Simulation summary

[PBEsol] tetragonal K2CdSnS4 (I-4, #82): ΔE_f = -0.9 eV/atom
[PBEsol+DMFT] L12 TaCo3 (Pm-3m), Pt substituting for Ta, 1 in 8: largest persistent d-electron local moment in the paramagnet = 0.327 μB, maximum instantaneous local moment of a d shell = 1.481 μB
[HISS] hexagonal YMnC2 (P6_3/mmc, #194), V_C^0 defect, 32 atoms per supercell (remark: doubtful): cell spin magnetic moment = 26.86 μB
[SevenNet-0 (machine-learned potential)] WTiSi3C5 (P3m1), B substituting for C (next to 1 Si and 3 Ti), 1 in 20 (remark: doubtful: the cell's symmetry or starting geometry may have kept it from a lower structure): ΔE_sub = 2.2 eV
[vdW-DF-cx] Ruddlesden-Popper K3Zn2F7, Sr_K defect (12-fold site), substitution level 1/6 (remark: doubtful: it includes the strain energy of another functional's geometry): ΔE_sub = -0.2 eV
[HSE06] NbPd4 (I4/m), (100) surface, 6.2 Å film (remark: doubtful: it includes the strain energy of another functional's geometry): E_surf = 2.1 J/m²
[r2SCAN] orthorhombic barium zincate (Pnma, #62), (100) surface, 6.0 Å thick film: VBM depth below vacuum = 3.3 eV
[HSE06] rhombohedral SrCa2MgAu4 (R-3m, #166), Cu_Mg defect, substitution level 1/4: D(E) averaged from about 0.4 eV below to about 0.4 eV above E_F = 0.408 states/eV per atom
[r2SCAN] AgCu6 (Immm), (010) surface, 3.5 Å film: E_surf = 1.6 J/m²
[HSE12] Cr2GaC (R-3m), (11-20) surface, 5.7 Å film: D(E) averaged from about 0.2 eV below to about 0.2 eV above E_F = 0.157 states/eV per atom, DOS spin polarization near E_F = 4.36 %, maximum site-projected spin moment = 2.756 μB
[r²SCAN+SOC] SrPtGa3 (Cmcm), (100) surface, 6.3 Å film: workfunction = 4.0 eV
[HSE06] trigonal RaAlSiH (P3m1, #156): volume per atom = 22 A^3/atom
[PBEsol+DMFT] cubic InCoSb (F-43m, #216): largest persistent d-electron local moment in the paramagnet = 0.185 μB, maximum instantaneous local moment of a d shell = 1.347 μB
[HISS] VNbW2O10 (P4mm), neutral W interstitial, 28-atom cell (remark: doubtful): calculated largest eigenvalue gap in the neighborhood of the Fermi level = 1.208 eV
[SevenNet-l3i5 (machine-learned potential)] orthorhombic TiNiP (Pnma, #62), (001) surface, 3.4 Å thick film: E_surf = 2.0 J/m²
[r²SCAN+rVV10] tetragonal HfRh2Co (P4/mmm, #123): D(E) averaged from about 0.4 eV below to about 0.4 eV above E_F = 0.619 states/eV per atom, DOS spin polarization near E_F = -40.76 %, maximum site-projected spin moment = 2.094 μB